Computed values

Calculations on CaZr2Pd3 (P4/mmm) with r2SCAN yield a density of states at the Fermi level of 0.74 per eV per atom.

Calculations on Zr2Ta2Ru (#139) with r2SCAN yield a Zr-4d N(EF) per eV per Zr atom of 0.80, a Ta-5d N(EF) per eV per Ta atom of 1.03 and a Ru-4d N(EF) per eV per Ru atom of 0.43.

Calculations on Ag2GaAsSe4 (#82) with r²SCAN+rVV10 yield a ρ_calc of 5.39 g/cc.

Calculations on BaCoF5 (C2/m) with r²SCAN+U yield a modulus of elasticity in shear of 32.2 GPa, an E of 82.2 GPa, a Poisson's ratio σ of 0.28, a ρ_calc of 5.03 g/cc, a hydrostatic bulk modulus of 58.2 GPa and a universal anisotropy factor AU of 1.9.

With r2SCAN, we obtain for AuSn4SeS2 (P2/m) an E_f of -0.28 eV/atom.

With r2SCAN, we obtain for silver tantalate (AgTaO3) (#127) a non-SOC r2SCAN band gap of 2.09 eV.

Calculations on CsP7 (#57) with r²SCAN+rVV10 yield a CBM effective mass of 2.10 m₀.

With r2SCAN, we obtain for SrCuZn11 (#12) an average volume per atom of 15.6 Å^3/atom.

With r2SCAN, we obtain for LaCoN3 (#12) a bulk-to-shear modulus ratio of 3.65, a longitudinal wave velocity of 4.68 km s⁻¹, a transverse wave speed cT of 2.10 km s⁻¹, an average sound velocity of 2.37 km s⁻¹, a T_Debye of 281 K and a theoretical minimum κL of 0.79 W/(m·K).

Calculations on Y2FeO5 (#62) with r²SCAN+U yield a minimum iron–oxygen bond distance d_min of 1.82 Å and a minimum yttrium–oxygen bond distance d_min of 2.27 Å.

Calculations on CsRbCoCl4 (P21/m) with r²SCAN+U+rVV10 shifted to the HSE06 gap yield a RI (long-wavelength limit) of 1.65, a high-frequency relative permittivity of 2.72, a 589 nm refractive index of 1.67, a long-wavelength refractive-index anisotropy of 0.008, a birefringence value (Δn) at λ = 589 nm of 0.009 and an Abbe value of 43.

With r2SCAN, we obtain for La11Pd4Ag9 (#65) a calculated VBM–CBM gap of 0.00 eV.

With r2SCAN, we obtain for Na2SrP4O12 (P4/nbm) an average atomic basin volume of sodium from Bader analysis of 8.5 Å^3, an average atomic basin volume of strontium from Bader analysis of 16.3 Å^3, an average atomic basin volume of phosphorus from Bader analysis of 2.9 Å^3 and an average atomic basin volume of oxygen from Bader analysis of 16.2 Å^3.

With r2SCAN, we obtain for Ca2Pt3Ge5 (Ibam) an interband imaginary permittivity ε″ at 0.5 eV of 64, an interband imaginary permittivity ε″ at 0.75 eV of 41, an interband imaginary permittivity ε″ at 1 eV of 35, an interband imaginary permittivity ε″ at 1.25 eV of 33, an interband imaginary permittivity ε″ at 1.5 eV of 22 and an interband imaginary permittivity ε″ at 2 eV of 16.

With r2SCAN, we obtain for Ba2Ag4In3Sn (#115) an interband imaginary permittivity ε″ at 0.5 eV of 85, an interband imaginary permittivity ε″ at 0.75 eV of 40, an interband imaginary permittivity ε″ at 1 eV of 29, an interband imaginary permittivity ε″ at 1.25 eV of 30, an interband imaginary permittivity ε″ at 1.5 eV of 25 and an interband imaginary permittivity ε″ at 2 eV of 13.

With r2SCAN, we obtain for YPt8Sb2 (#12) a perceptual lightness L* of 79, a redness (a*) of 1, a yellowness (b*) of 4 and a chroma in the CIE L*a*b* colour space of 4.

With r2SCAN, we obtain for V5Se2S6 (#12) a number of 3d electrons per vanadium atom in filled states of 3.7, a band center ε_3d − E_VBM of occupied V states of -2.30 eV, a number of 4p electrons per selenium atom in filled states of 4.6, a band center ε_4p − E_VBM of occupied Se states of -3.00 eV, a number of 3p electrons per sulfur atom in filled states of 4.6 and a band center ε_3p − E_VBM of occupied S states of -3.68 eV.

With r2SCAN, we obtain for V6GaGe (#200) an average volume per atom of 13.6 Å^3/atom.

With r²SCAN+rVV10, we obtain for HoAgTe2 (#113) an average atomic basin volume of silver from Bader analysis of 22.9 Å^3, an average atomic basin volume of holmium from Bader analysis of 17.0 Å^3 and an average atomic basin volume of tellurium from Bader analysis of 37.6 Å^3.

With r²SCAN+U, we obtain for Ba2FeTeO6 (#139) a calculated smallest direct gap of 1.62 eV and a calculated SOC-corrected band gap of 1.18 eV.

With r2SCAN, we obtain for BaSrAl4O8 (Imm2) a hole eff. mass (c direction) of 2.5 m₀, a hole effective mass along the a axis of 10 m₀ and a mh* (∥ b) of 30 m₀.

With r²SCAN+rVV10, we obtain for RbK3Na2As2 (#156) a slope of Eg versus pressure of 115 meV/GPa, a calculated V(dE_g/dV) of -2.04 eV, a calculated logarithmic volume derivative of the minimum direct bandgap of -2.04 eV and a hydrostatic bulk modulus of 17.8 GPa.

With r²SCAN+rVV10 shifted to the HSE06 gap, we obtain for IOCl (#14) a RI (long-wavelength limit) of 2.24, a high-frequency relative permittivity of 5.01, a 589 nm refractive index of 2.39, a long-wavelength refractive-index anisotropy of 0.569, a birefringence value (Δn) at λ = 589 nm of 0.689 and a photon energy hν at the 1 per micron onset of direct absorption of 2.91 eV.

With r²SCAN+rVV10, we obtain for C20H30F6FeP (#12) a hole effective mass at 3° from the a axis of 30 m₀.